PBEsol on r2SCAN geometries run on substitutional zirconium on an tungsten site in a-W36Si14N50, averaged over sites (remark: not checked against measurements; a learned potential made the glass; only 2 sites gave a value; sites were chosen for an easy hop of the host's atom) finished: vacancy binding energy, Eb, with a neighbouring W vacancy (positive if attractive) = 0.55 eV, vacancy-hop activation energy relative to W self-diffusion (migration barrier difference minus binding energy) = -0.97 eV
r2SCAN meta-GGA run on Li on W's site in amorphous W50Si20N30, mean over sites (remark: not checked against measurements; a learned potential made the glass; only 2 sites gave a value; sites were chosen for an easy hop of the host's atom) finished: vacancy binding energy, Eb, with a neighbouring W vacancy (positive if attractive) = 0.15 eV
r2SCAN meta-GGA run on substitutional silicon on an tungsten site in a-W50Si20N30, averaged over sites (remark: not checked against measurements; a learned potential made the glass; some hops differ from the host atom's; some hops don't start from their lowest state; only 2 sites gave a value; sites were chosen for an easy hop of the host's atom) finished: vacancy binding energy, Eb, with a neighbouring W vacancy (positive if attractive) = 0.22 eV, vacancy-hop activation energy relative to W self-diffusion (migration barrier difference minus binding energy) = -1.10 eV
PBEsol on r2SCAN geometries run on substitutional magnesium on an tungsten site in a-W64B20N16, averaged over sites (remark: not checked against measurements; a learned potential made the glass; only 2 sites gave a value; sites were chosen for an easy hop of the host's atom) finished: vacancy binding energy, Eb, with a neighbouring W vacancy (positive if attractive) = 0.55 eV
PBEsol on r2SCAN geometries run on Au on W's site in amorphous W50Si20N30, mean over sites (remark: not checked against measurements; a learned potential made the glass; some hops differ from the host atom's; only 1 site gave a value; sites were chosen for an easy hop of the host's atom) finished: vacancy binding energy, Eb, with a neighbouring W vacancy (positive if attractive) = 0.44 eV, vacancy-hop activation energy relative to W self-diffusion (migration barrier difference minus binding energy) = -1.98 eV